At the LAK on r2SCAN geometries level, an O atom (bonded to 3 Ga at 1.87 to 2.15 Å) in amorphous In-Ga mixed oxide with a molar In-to-Ga ratio of 1:2 (melt-quench model no. 7, without defects) (remark: such values missed their lab check; a learned potential made the glass) shows a ¹⁷O quadrupolar coupling constant C_Q of 4.18 MHz.
According to HSE06 on r2SCAN geometries, an O atom (bonded to 1 Ga and 3 Zn; 3.63 Å from the defect) at an O vacancy with one H 4.0 Å away (charge -1; as H on metal; the missing O was bonded to 2 In and 1 Ga; the metals nearest to the vacant site are Zn at 1.7 Å, In at 2.0 Å, In at 2.5 Å, Zn at 3.0 Å and Ga at 3.5 Å) in amorphous InGaZnO4 (cooled at 270 K/ps) (remark: such values missed their lab check; a learned potential made the glass; it may ionize in a larger cell; metals trap two of the electrons, and in HSE06 such forms are almost never as stable as charge +1) has a ¹⁷O quadrupolar coupling constant C_Q of -2.97 MHz.